Calculated properties

Compound; Space group; Case; Method; Remark; Formation energy [eV per atom]; experiment
CdClI; P2/m; -; PBEsol+D3; -; -1.2; -
NbCoNiAl; F-43m, cubic; -; SevenNet-l3i5 (machine-learned potential); -; -0.5; -
Ga6NAs5; P3m1, trigonal; -; DFT-r2SCAN; -; -0.3; -
Cu3AgAl3; P1; P1 order with 42% unlike pairs; PET-OMAD-S (machine-learned potential); -; -0.1; -
AgFe2GaTe4; P1, triclinic; -; DFT-HSE06; "not the ground state; doubtful: it includes the strain energy of another functional's geometry"; -0.3; -
VPd2Au; R-3m; -; DFT (LDA); doubtful: it includes the strain energy of another functional's geometry; -0.1; -
Rb2KNF6; Fm-3m, cubic; -; DFT-r2SCAN; -; -1.7; -
Ti2Co2SiGe; Pm, monoclinic; Pm atomic arrangement with 42% mixed pairs; DFT-PBEsol; -; -0.8; -
ZnAl2GeO6; P-6m2, hexagonal; -; MACE-MPA-0 (machine-learned potential); -; -2.1; -
SrAgGa3; I4mm, tetragonal; -; SCAN+rVV10; -; -0.4; -
Fe2InSe2; I4/mmm, tetragonal; -; revTPSS; -; -0.2; -
BS; P63/mmc; -; DFT-HSE06; doubtful: it includes the strain energy of another functional's geometry; 1.0; -
Sr4Co6WO16; Fmm2, orthorhombic; -; PBE+U; -; -2.1; -
Mg2GdNi9; R-3m, rhombohedral; -; PET-OMat-S (machine-learned potential); -; -0.3; -
Rb4AuI2Cl; P-1, triclinic; -; DFT-r2SCAN; -; -1.5; -
Co2SeS; P-3m1, trigonal; -; DFT-PBEsol; -; -0.3; -
CdHgBe2S4; I-42m; -; DFT-r2SCAN; -; -0.8; -
YZn2Ga; Cmcm, orthorhombic; -; mBEEF; doubtful: it includes the strain energy of another functional's geometry; -0.5; -
NiPdSi; P4/nmm, tetragonal; -; DFT-r2SCAN; -; -0.5; -
CsSc5S8; C2/m, monoclinic; -; MACE-MPA-0 (machine-learned potential); -; -1.9; -
SrMg4O5; C2/m, monoclinic; -; RPA@r²SCAN; doubtful: it includes the strain energy of another functional's geometry; -2.9; -
Ta2HfGe3C6; P3m1, trigonal; -; DFT (LDA); doubtful: it includes the strain energy of another functional's geometry; 0.3; -
WOBr4 (tungsten(VI) oxytetrabromide); I4, tetragonal; -; DFT (LDA); doubtful: it includes the strain energy of another functional's geometry; -1.3; formation enthalpy -551.5 kJ/mol (single crystal)
HfV3Co4Si4; Pm; -; DFT (LDA); doubtful: it includes the strain energy of another functional's geometry; -0.7; -
UCoSb; F-43m, cubic; -; DFT (LDA); doubtful: the cell isn't fully relaxed; -0.2; -
RbLi2LaCl6; R-3, rhombohedral; -; WC; doubtful: it includes the strain energy of another functional's geometry; -2.1; -
CrZn3Se4; P-43m, cubic; ferromagnetic; r²SCAN-L; doubtful: it includes the strain energy of another functional's geometry; -0.5; -
InGaAl2N3P; Imm2; -; vdW-DF; doubtful: it includes the strain energy of another functional's geometry; -0.6; -
SrMg5Ga2; Immm, orthorhombic; -; PET-OMAD-S (machine-learned potential); -; -0.2; -
Sn2In2Te5; P-3m1; P-3m1 order with 0% unlike pairs; rev-vdW-DF2; -; -0.3; -
Ge9C; I-4; -; DFT-r2SCAN; -; 0.2; -
Sc3Ti3P2As3Sb; Cm, monoclinic; -; DFT-HSE06; -; -1.2; -